Simulation summary

In₄PAs₂Sb (Cmmm, no. 65) by PET-OMat-S (machine-learned potential) → mean atomic volume 24.4 Å3/atom
SbAsI₆ (R3, no. 146) by PBE+D3(BJ) → ε_s 17.8